Simulation summary

| Crystal | Symmetry | Case | Theory | Remark | Result |
|---|---|---|---|---|---|
| ScSb$_{0.233}$As$_{0.767}$ | #225 | random substitutional alloy | r2SCAN+rVV10 | - | mixing enthalpy 26.6 meV per atom; interaction parameter of mixing Ω$_{mix}$ 0.298 eV per shared site; crystal density 5.07 g/cc; excess volume relative to Vegard's law 0.2 % |
| Zn0.629Pb0.371Te | F-43m | random alloy | r2SCAN+rVV10 | The cell didn't keep the structure that is given, since its atoms moved up to 1.3 Å from their sites and it was strained by 11%, so its values are those of a distorted form | mixing enthalpy 5.7 meV per atom; interaction parameter of mixing Ω$_{mix}$ 0.049 eV per shared site; crystal density 6.43 g/cc; excess volume relative to Vegard's law -6.1 % |
| Mg$_{0.714}$Zn$_{0.286}$V$_2$O$_6$ | #12 | random substitutional alloy | r2SCAN meta-GGA | - | mixing enthalpy 0.3 meV per atom; interaction parameter of mixing Ω$_{mix}$ 0.015 eV per shared site; crystal density 3.85 g/cc; excess volume relative to Vegard's law -0.1 % |
| Zr$_5$Pt$_{0.75}$Sb$_{2.25}$ | #193 | random substitutional alloy | r2SCAN meta-GGA | - | mixing enthalpy 3.2 meV per atom; interaction parameter of mixing Ω$_{mix}$ 0.045 eV per shared site; total spin moment per atom 0.00 μB per atom; crystal density 8.27 g/cc; excess volume relative to Vegard's law 0.5 % |
| Co$_{0.75}$Sc$_{0.25}$Pt$_3$ | #221 | random substitutional alloy | r2SCAN meta-GGA | - | mixing enthalpy 16.7 meV per atom; interaction parameter of mixing Ω$_{mix}$ 0.356 eV per shared site; total spin moment per atom 0.57 μB per atom; crystal density 17.93 g/cc; excess volume relative to Vegard's law 0.2 % |
| Hf$_{0.75}$Zr$_{0.25}$SiO$_4$ | #141 | random substitutional alloy | r2SCAN meta-GGA | - | mixing enthalpy 0.1 meV per atom; interaction parameter of mixing Ω$_{mix}$ 0.004 eV per shared site; crystal density 6.36 g/cc; excess volume relative to Vegard's law 0.0 % |
| Ni$_{0.667}$Mn$_{2.333}$V$_2$O$_8$ | #64 | random substitutional alloy | r2SCAN+U | - | mixing enthalpy 3.2 meV per atom; interaction parameter of mixing Ω$_{mix}$ 0.079 eV per shared site; crystal density 4.37 g/cc; excess volume relative to Vegard's law -0.1 % |
| Sn$_{0.619}$Nb$_{0.381}$Se$_2$ | #164 | random substitutional alloy | r2SCAN+rVV10 | - | mixing enthalpy 39.7 meV per atom; interaction parameter of mixing Ω$_{mix}$ 0.505 eV per shared site; total spin moment per atom 0.03 μB per atom; crystal density 5.80 g/cc; excess volume relative to Vegard's law 3.3 % |
| Cu$_{0.467}$Pd$_{0.533}$RhO$_2$ | #166 | random substitutional alloy | r2SCAN meta-GGA | - | mixing enthalpy 18.5 meV per atom; interaction parameter of mixing Ω$_{mix}$ 0.297 eV per shared site; crystal density 7.72 g/cc; excess volume relative to Vegard's law 0.2 % |
| Ta$_{0.5}$Zr$_{0.5}$Ir$_3$ | #221 | random substitutional alloy | r2SCAN meta-GGA | - | mixing enthalpy -10.7 meV per atom; interaction parameter of mixing Ω$_{mix}$ -0.172 eV per shared site; crystal density 19.55 g/cc; excess volume relative to Vegard's law 0.0 % |
| Cu2ZnSi0.875Sn0.125S4 | Pmn21 | random alloy | r2SCAN meta-GGA | - | mixing enthalpy 3.6 meV per atom; interaction parameter of mixing Ω$_{mix}$ 0.262 eV per shared site; crystal density 4.12 g/cc; excess volume relative to Vegard's law 0.0 % |
| Ge0.5Y0.5Te | Fm-3m | random alloy | r2SCAN+rVV10 | The cell didn't keep the structure that is given, since its atoms moved up to 1.8 Å from their sites, so its values are those of a distorted form | mixing enthalpy -57.8 meV per atom; interaction parameter of mixing Ω$_{mix}$ -0.462 eV per shared site; crystal density 5.80 g/cc; excess volume relative to Vegard's law 8.2 % |
| LuNb0.35Ta0.65O4 | C2/c | random alloy | r2SCAN meta-GGA | - | mixing enthalpy 0.3 meV per atom; interaction parameter of mixing Ω$_{mix}$ 0.007 eV per shared site; crystal density 9.10 g/cc; excess volume relative to Vegard's law 0.0 % |
| Zr$_{0.762}$Ti$_{0.238}$Te$_2$ | #164 | random substitutional alloy | r2SCAN+rVV10 | - | mixing enthalpy 9.5 meV per atom; interaction parameter of mixing Ω$_{mix}$ 0.157 eV per shared site; crystal density 6.19 g/cc; excess volume relative to Vegard's law 0.0 % |
| ZnSi$_{0.625}$Ge$_{0.375}$N$_2$ | #33 | random substitutional alloy | r2SCAN meta-GGA | - | mixing enthalpy 6.7 meV per atom; interaction parameter of mixing Ω$_{mix}$ 0.114 eV per shared site; crystal density 5.38 g/cc; excess volume relative to Vegard's law 0.0 % |
| GaSe$_{0.896}$S$_{0.104}$ | #194 | random substitutional alloy | r2SCAN+rVV10 | - | mixing enthalpy 1.8 meV per atom; interaction parameter of mixing Ω$_{mix}$ 0.039 eV per shared site; crystal density 4.91 g/cc; excess volume relative to Vegard's law 0.2 % |
| CaAl$_{0.4}$Ga$_{3.6}$O$_7$ | #15 | random substitutional alloy | r2SCAN meta-GGA | - | mixing enthalpy 1.2 meV per atom; interaction parameter of mixing Ω$_{mix}$ 0.039 eV per shared site; crystal density 4.27 g/cc; excess volume relative to Vegard's law 0.0 % |
| Ni$_2$Hf$_{0.75}$Ta$_{0.25}$Al | #225 | random substitutional alloy | r2SCAN meta-GGA | - | mixing enthalpy -4.9 meV per atom; interaction parameter of mixing Ω$_{mix}$ -0.104 eV per shared site; crystal density 9.86 g/cc; excess volume relative to Vegard's law 0.1 % |
| Cu$_2$Zn$_{0.75}$Fe$_{0.25}$SiS$_4$ | #31 | random substitutional alloy | r2SCAN meta-GGA | - | mixing enthalpy -0.1 meV per atom; interaction parameter of mixing Ω$_{mix}$ -0.004 eV per shared site; crystal density 4.02 g/cc; excess volume relative to Vegard's law 0.0 % |
| Pt$_3$Ge$_{0.25}$Al$_{0.75}$ | #140 | random substitutional alloy | r2SCAN meta-GGA | - | mixing enthalpy -3.7 meV per atom; interaction parameter of mixing Ω$_{mix}$ -0.080 eV per shared site; crystal density 17.41 g/cc; excess volume relative to Vegard's law -0.1 % |
| Mn$_{0.25}$Co$_{0.75}$B | #62 | random substitutional alloy | r2SCAN meta-GGA | - | mixing enthalpy 43.5 meV per atom; interaction parameter of mixing Ω$_{mix}$ 0.464 eV per shared site; total spin moment per atom 0.31 μB per atom; crystal density 7.31 g/cc; excess volume relative to Vegard's law 0.8 % |
| Sc$_{0.631}$In$_{0.369}$N | #225 | random substitutional alloy | r2SCAN meta-GGA | - | mixing enthalpy 33.8 meV per atom; interaction parameter of mixing Ω$_{mix}$ 0.290 eV per shared site; crystal density 5.94 g/cc; excess volume relative to Vegard's law 0.2 % |
| Ta$_{0.5}$W$_{0.5}$ | #229 | random substitutional alloy | r2SCAN meta-GGA | - | mixing enthalpy -72.1 meV per atom; interaction parameter of mixing Ω$_{mix}$ -0.288 eV per shared site; crystal density 18.01 g/cc; excess volume relative to Vegard's law -0.8 % |
| Mg$_{0.125}$Zn$_{0.875}$SiP$_2$ | #122 | random substitutional alloy | r2SCAN meta-GGA | - | mixing enthalpy 5.2 meV per atom; interaction parameter of mixing Ω$_{mix}$ 0.191 eV per shared site; crystal density 3.26 g/cc; excess volume relative to Vegard's law 0.0 % |
| Mo$_{0.238}$Nb$_{0.762}$Si$_2$ | #180 | random substitutional alloy | r2SCAN meta-GGA | - | mixing enthalpy 7.1 meV per atom; interaction parameter of mixing Ω$_{mix}$ 0.118 eV per shared site; total spin moment per atom 0.00 μB per atom; crystal density 5.82 g/cc; excess volume relative to Vegard's law 0.0 % |
| Cu$_{1.25}$P$_{0.75}$O | #224 | random substitutional alloy | r2SCAN meta-GGA | The cell didn't keep the structure that is given, since its atoms moved up to 3.6 Å from their sites and it was strained by 7%, so its values are those of a distorted form | mixing enthalpy -394.0 meV per atom; interaction parameter of mixing Ω$_{mix}$ -2.522 eV per shared site; crystal density 4.57 g/cc; excess volume relative to Vegard's law 8.9 % |
| V$_{0.25}$Mg$_{0.75}$B$_2$ | #191 | random substitutional alloy | r2SCAN meta-GGA | - | mixing enthalpy 32.6 meV per atom; interaction parameter of mixing Ω$_{mix}$ 0.522 eV per shared site; crystal density 3.24 g/cc; excess volume relative to Vegard's law -1.0 % |